| Crystal | Space group | Method | ΔE_f [eV per atom] |
|---|---|---|---|
| hexagonal Cd₃MgB₈ | P6/mmm | r2SCAN | 0.3 |